{"formula": "CuSiNS", "sg": "#160", "xc": "r2SCAN", "electronic DOS in a window of about ±0.2 eV centered on the Fermi energy [states/eV per atom]": 0.121}
{"formula": "Co2CuAl", "sg": "P4/mmm", "xc": "PBEsol", "electronic DOS in a window of about ±0.2 eV centered on the Fermi energy [states/eV per atom]": 1.161, "average vF [10⁵ m/s]": 2.054, "spin polarization P close to the Fermi level [%]": -71.73, "Hill shear modulus [GPa]": 75.46, "modulus of elasticity (Hill average) [GPa]": 199.8, "C11 [GPa]": 257.2}
{"formula": "ordered VCl₀.₅I₂.₅", "sg": "#38", "xc": "rev-vdW-DF2", "electronic DOS in a window of about ±0.2 eV centered on the Fermi energy [states/eV per atom]": 0.653, "spin polarization P close to the Fermi level [%]": 96.85, "largest atomic spin magnetic moment [μB]": 1.913}
{"formula": "Cr₂N", "sg": "#141", "xc": "PBEsol", "electronic DOS in a window of about ±0.2 eV centered on the Fermi energy [states/eV per atom]": 0.966}
{"formula": "V₃Cr₃Ge₂", "sg": "#25", "xc": "LDA", "electronic DOS in a window of about ±0.2 eV centered on the Fermi energy [states/eV per atom]": 0.485}
{"formula": "Al4N2AsSb", "sg": "Pmm2", "case": "-2% biaxial strain in the (100) plane", "xc": "LDA", "electronic DOS in a window of about ±0.2 eV centered on the Fermi energy [states/eV per atom]": 0.261}
{"formula": "Ta₄Mo₃", "sg": "#139", "case": "-2% axial strain in the [100] direction", "xc": "r2SCAN", "electronic DOS in a window of about ±0.2 eV centered on the Fermi energy [states/eV per atom]": 0.783, "elastic strain energy [meV/atom]": 4.927, "uniaxial stress (tension positive) [GPa]": -5.242}
{"formula": "ZrTaAu8", "sg": "P4/m", "xc": "PBEsol", "electronic DOS in a window of about ±0.2 eV centered on the Fermi energy [states/eV per atom]": 0.581}